DFT results

According to GGA-PBEsol, Ti5MoCo4 [P4/mmm] ((110) in-plane biaxial strain of -1.5%) (remark: without LO-TO splitting) has a highest zone-center phonon frequency of 351 cm-1.
According to GGA-PBEsol, Sr2YAgSe4 [P2/m] has a volume of 26 Å³/atom.